compound, space group, case, method, remark, result
BiGaO3, Pcca, -, r²SCAN, -, crystallographic density Dx 7.77 g/cm3; E_hull (compound itself excluded from the hull) 16 meV per atom; cohesive energy 4.38 eV per atom
Ca3Pt2Si2, Pbcm, -, r²SCAN, -, crystallographic density Dx 6.29 g/cm3; E_hull (compound itself excluded from the hull) -12 meV per atom; cohesive energy 4.84 eV per atom; total DOS at the Fermi energy 0.35 per eV per atom
Y16Hf8N23F, Immm, no spin, r²SCAN, -, crystallographic density Dx 8.21 g/cm3; cohesive energy 6.72 eV per atom; total DOS at the Fermi energy 0.209 per eV per atom
CaFeO2, P-421m, interstitial F, r²SCAN+U, with the framework broken, binding energy of a single interstitial F atom 2.74 eV
antipovite (Cu5O2(PO4)2), -, (1-11)-oriented surface, r²SCAN+U+rVV10, -, specific surface energy 1.0 J/m^2
CdBeTe2, Pna21, (010)-oriented surface, r²SCAN+rVV10, -, specific surface energy 0.4 J/m^2
WCo7, P-6m2, interstitial P, r²SCAN, with the framework broken, binding energy of a single interstitial P atom -0.86 eV
GdNiGa5, P4/mmm, -, r²SCAN, -, volume per atom 17 Å3/atom